Calculated properties

| formula | space group | case | method | result |
|---|---|---|---|---|
| V4ZnAlC2 | P-6m2 | (11-20) surface, 5.8 Å film | PET-OMat-S (machine-learned potential) | surface energy 2.67 J/m² |
| InSnSb₂ | R3̄m | substitutional gallium on the indium site (Ga_In), 1 out of 7 | GGA-PBEsol | substitution energy 0.13 eV |